Simulation summary

With r2SCANh, we obtain for SrPbSbI (space group R3m) a computed smallest direct gap of 1.933 eV. With HSE06@PBE, we obtain for lead metaniobate (PbNb2O6) (space group #146) a computed smallest direct gap of 4.603 eV.